crystal & space group & method & energy separation between the two highest valence bands [eV] \\
\hline
ordered Na$_{0.8}$Li$_{0.2}$Br & C2/m, no. 12 & r2SCAN+rVV10 & 0.00 \\
Na$_2$CoH$_5$ & P4/mmm, no. 123 & DFT-r2SCAN & 0.00 \\
ordered Cs$_{0.5}$Rb$_{2.5}$Bi & P3m1, no. 156 & r2SCAN+rVV10 & 0.05 \\
CsRb4I5 & R-3m & r2SCAN+rVV10 & 0.00 \\
SrCuScS$_3$ & C2/m, no. 12 & DFT-r2SCAN & 0.26 \\
Fr$_2$LiBiI$_6$ & Fm$\bar{3}$m, no. 225 & r2SCAN+rVV10 & 0.00 \\
Cs$_{4}$F$_{8}$K$_{3}$Rb & R$\bar{3}$m, No. 166 & DFT-r2SCAN & 0.01 \\
NaYSiO$_4$ & Pnma, no. 62 & DFT-r2SCAN & 0.00 \\